SrCoN in P4/mmm, no. 123, temperature: 300 by HSE06 => τ_4ph⁻¹/τ_tot⁻¹ for heat-carrying phonons at T = 300 K (HSE06, Boltzmann equation) 11.1 %, MFP below which phonons contribute 50% of κ_lat at 300 K (HSE06, BTE) 47.5 nm